Calculated properties

## GaSe-type InS in a parallel bilayer, interlayer slip from the AbbA BccB to the AbbA CaaC stacking, anion positions in capital letters, lowest atomic plane first
rev-vdW-DF2 results
remark: the same calculation in r2SCAN+rVV10 missed its lab check
width of a shear stacking boundary according to the Frenkel-Kontorova model: 3.31 nm

## sliding parallel MoSi2N4 bilayer, from AbBcBbA BcCaCcB to AbBcBbA CaAbAaC stacking, biaxial strain of +4%, stacking sequence read from the bottom up, capital letters denote anions
DFT-LDA results
remark: the same calculation in r2SCAN+rVV10 missed its lab check
width of a shear stacking boundary according to the Frenkel-Kontorova model: 6.35 nm

## a bilayer of WSSe (Se-W-S from the bottom) on WSSe (S-W-Se from the bottom) sliding from AbA BcB to AbA CaC stacking, under a vertical pressure of 1 GPa, sites lettered from the bottom, anions in capitals
r2SCAN+rVV10 results
remark: this method missed its lab check
width of a shear stacking boundary according to the Frenkel-Kontorova model: 3.96 nm

## a bilayer of GaSe-type GaInTe2 (Te-Ga-In-Te from the bottom) on GaSe-type GaInTe2 (Te-In-Ga-Te from the bottom) sliding from AbbA BccB to AbbA CaaC stacking, sites lettered from the bottom, anions in capitals
optB86b-vdW results
remark: the same calculation in r2SCAN+rVV10 missed its lab check; sensitive to the choice of valence shells
width of a shear stacking boundary according to the Frenkel-Kontorova model: 3.32 nm

## sliding parallel MoGe2N4 bilayer, from AbBcBbA BcCaCcB to AbBcBbA CaAbAaC stacking, anion positions in capital letters, lowest atomic plane first
rev-vdW-DF2 results
remark: the same calculation in r2SCAN+rVV10 missed its lab check
width of a shear stacking boundary according to the Frenkel-Kontorova model: 6.31 nm